Calculated properties

crystal, symmetry, system, method, result
PbC6Cl2, "R-3m, No. 166", -, r2SCAN+rVV10, density 3.84 g/cm³; energy above competing phases 47 meV/atom; cohesive energy 6.22 eV/atom; states at Fermi level 0.00 per eV per atom
LaRbO2, "R-3m, No. 166", "gap: HSE06, wavelength: 589, thickness: 500", r2SCAN with independent particles and HSE06's gap, spread of the onset of absorption between polarisations 0.20 eV; absorption coefficient at 589 nm 0.00 per μm; electronic permittivity by independent particles 3.42; Abbe number 36.4